{"compound": "a rearranged form of fluorinated rutile TiO2(110), with terminal F and bridging F, after replacing 5.2 O per nm² by 2 F each", "system": "1.15 nm² cell", "method": "r²SCAN+rVV10", "remark": "a rebuilt layer, which a real surface needn't reach; sensitive to the slab's thickness", "mean Bader charge (added F bonded to 2 Ti) [e]": -0.71, "mean F-Ti bond length (added F bonded to 2 Ti) [Å]": 1.991}
{"compound": "initially bare MgO(100), after adsorbing 8.5 HCl per nm²", "system": "1.41 nm² cell", "method": "r²SCAN+rVV10", "remark": "a rebuilt layer, which a real surface needn't reach", "mean Bader charge (added H bonded to 1 O) [e]": 0.58, "mean H-O bond length (added H bonded to 1 O) [Å]": 0.971}
{"compound": "rearranged OH-terminated amorphous InGaZnO4 after adsorption of 6.9 HCl/nm²", "system": "surface area of 1.16 nm² per cell", "method": "r²SCAN+rVV10", "remark": "a rebuilt layer, which a real surface needn't reach; one patch of a glass that a learned potential made", "mean Bader charge (added Cl bonded to 1 Zn, with at least one of those over 0.6 Å above it) [e]": -0.67, "mean Cl-Zn bond length (added Cl bonded to 1 Zn, with at least one of those over 0.6 Å above it) [Å]": 2.241}
{"compound": "reconstructed hydroxylated hexagonal La2O3(0001) (OH-terminated) with 0.8 OH/nm² replaced by Cl", "system": "surface area of 1.20 nm² per cell", "method": "r²SCAN+rVV10", "mean Bader charge (added Cl bonded to 3 La) [e]": -0.81, "mean Cl-La bond length (added Cl bonded to 3 La) [Å]": 3.162}
{"compound": "aminated monoclinic HfO2(001), with 3.8 bridging NH2 and 3.8 bridging OH per nm², after replacing 3.8 NH2 per nm² by Br", "system": "surface area of 1.05 nm² per cell", "method": "r²SCAN+rVV10", "remark": "the starting surface has a lower form", "mean Bader charge (added Br bonded to 1 Hf) [e]": -0.66, "mean Br-Hf bond length (added Br bonded to 1 Hf) [Å]": 2.607}
{"compound": "initially clean Al(111) after adsorption of 7.3 F atoms per nm²", "system": "surface area of 0.83 nm² per cell", "method": "r²SCAN+rVV10", "remark": "a rebuilt layer, which a real surface needn't reach", "mean Bader charge (added F bonded to 2 Al, with at least one of those over 0.6 Å above it) [e]": -0.96, "mean F-Al bond length (added F bonded to 2 Al, with at least one of those over 0.6 Å above it) [Å]": 1.863}
{"compound": "H-terminated Si(100)-(2×1), one H per dimer atom, after substituting F for 6.8 H per nm²", "system": "surface area of 1.18 nm² per cell", "method": "r²SCAN+rVV10", "mean Bader charge (added F bonded to 1 Si) [e]": -0.87, "mean F-Si bond length (added F bonded to 1 Si) [Å]": 1.601}
{"compound": "initially bare m-ZrO2(-111) after adsorption of 10.5 HBr/nm²", "system": "surface area of 1.33 nm² per cell", "method": "r²SCAN+rVV10", "remark": "a rebuilt layer, which a real surface needn't reach", "mean Bader charge (added Br bonded to 1 Zr) [e]": -0.59, "mean Br-Zr bond length (added Br bonded to 1 Zr) [Å]": 2.600}